Simulation summary

We ran r2SCAN+rVV10 on HfO2:Ce (Pca2₁, Ce on 12.5% of cation sites) (on a (111) polar-phase template at 0% epitaxial strain, in its own energetically favored orientation, one Hf28Ce4O64 quasirandom configuration) and found that its mean Bader charge of Ce is 2.41 e, its mean Bader charge of Hf is 2.73 e and its mean Bader charge of O is -1.35 e.